| compound | case | theory | remark | result |
|---|---|---|---|---|
| substrate-free HfO₂ film 4 cation layers thick, cut parallel to the (100) plane of the tetragonal P42/nmc crystal | pristine surface, indexed using lattice parameters 3.6, 3.6 and 5.2 Å | r²SCAN+rVV10 | not checked against measurements; the film left that phase as it relaxed, and what it became depends on the search | excess energy per surface area (mean of both faces, relative to the crystal) 1.528 J/m²; energy relative to the bulk monoclinic (P21/c) phase 1004.5 meV per cation; magnitude of the difference between its faces' vacuum levels 0.00 eV |
| freestanding (001)-oriented antipolar Pbca ZrO₂ thin film with a thickness of 2 cation layers | pristine surface, indexed using lattice parameters 10.1, 5.3 and 5.1 Å | r²SCAN+rVV10 | not checked against measurements; the film left that phase as it relaxed, and what it became depends on the search | excess energy per surface area (mean of both faces, relative to the crystal) 1.580 J/m²; energy relative to the bulk monoclinic (P21/c) phase 1327.8 meV per cation; magnitude of the difference between its faces' vacuum levels 0.00 eV |
| unsupported (111) nanosheet comprising 5 cationic layers of orthorhombic Pca21-Hf₀.₅Zr₀.₅O₂ | polarization along c, Hf and Zr on alternating planes, (1×2) surface cell of 91 Å² with 1 extra F⁻ on the positive side and 1 F on O sites on the negative side | one-shot HSE06 on r²SCAN+rVV10 orbitals and geometries | not checked against measurements; includes the effect of the field from its faces' net charge | excess energy per surface area (mean of both faces, relative to the crystal and free HF and H2O at 0 K) 0.984 J/m²; energy relative to the bulk monoclinic (P21/c) phase and free HF and H2O at 0 K 344.8 meV per cation; energy change from the bare film (per pair of charges put on the faces, taking up HF and giving off H2O, negative if favorable) -3.529 eV |